Computed values

Crystal, Space group, Method, Result
AgPdIn2Bi2, F222, DFT-HSE06, atomic volume 23.6 Å^3/atom
Sc3InAlN5, R3m, DFT-PBEsol, "lowest optical phonon frequency at Γ (imaginary shown as negative) 101.7 cm-1; average ε∞ 9.029; mean phonon thermal conductivity κph at a temperature of 300 K 9.642 W m⁻¹ K⁻¹; 300 K lattice thermal conductivity (LTC) transverse to the c axis 11.00 W m⁻¹ K⁻¹; κL,c(300 K) 6.931 W m⁻¹ K⁻¹; κl,avg (300 K, no isotope scattering) 9.648 W m⁻¹ K⁻¹"